crystal	symmetry	system	functional	result
Ag	Fm-3m	-3% biaxial strain in the (001) plane, other dimensions held	DFT (PBEsol)	resistivity–mean free path product in the basal plane 8.080 10⁻¹⁶ Ω m²; (ρλ)_c 8.033 10⁻¹⁶ Ω m²; elastic strain energy 25.84 meV per atom; mean in-plane normal stress in the tension-positive convention -9.161 GPa
Hf2VCN2	P3m1	-	PET-OMat-S (machine-learned potential)	single-crystal elastic constant C44 169.9 GPa; ν_VRH 0.230; aggregate compressional wave velocity VP 6.326 km/s; transverse elastic wave velocity in the polycrystal 3.748 km/s; elastic Debye temperature θD 555.8 K